First-principles data

Task: estimate the r²SCAN+D3(BJ) result for S substituting for Br in a sheet of RhTeBr (1 in 12).
Answer: substitution energy E_sub 1.10 eV

Q: What does LDA give for Zr2Ti3V3N4 (Pm)?
A: The electronic DOS in a window of about ±0.4 eV centered on the Fermi energy is 0.658 states/eV per atom.

Task: estimate the HISS result for the (100) surface of arsenopyrite-type RhP2 (P21/c) (15.8 Å film).
Answer: E_vac − E_VBM 5.77 eV

Q: What does HSE give for Ag2SiSeTe2 (Cmc21)?
A: The calculated VBM–CBM gap is 1.15 eV.

Q: What does r²SCAN+D3(BJ) give for In2Al2SSe3 (Pm)?
A: The volume per atom is 26.2 Å³/atom.

Q: What does rev-vdW-DF2 give for CsCdInP2(100) surface (C2/m) (13.7 Å thick layer)?
A: The calculated VBM–CBM gap is 0.60 eV.

Q: What does r²SCAN give for Mn8Co10NiPd (I4/mmm)?
A: The electronic DOS in a window of about ±0.4 eV centered on the Fermi energy is 0.842 states/eV per atom, the electron spin polarization in an energy window around E_F is 10.32 %, the largest single-site spin moment (m_max) is 3.310 μ_B and the formation energy referenced to the P4/mmm phases of Mn4Co5Ni and Mn4Co5Pd is 10.56 meV/atom.

Task: estimate the GGA-PBEsol result for calcium substituting for tin (CaSn) in Ti2Sn (P63/mmc) (1 in every 12 substituted) (remark: doubtful: the average over energy may be far from the value at the Fermi level itself, and can even change the other way).
Answer: electronic DOS in a window of about ±0.4 eV centered on the Fermi energy 1.007 states/eV per atom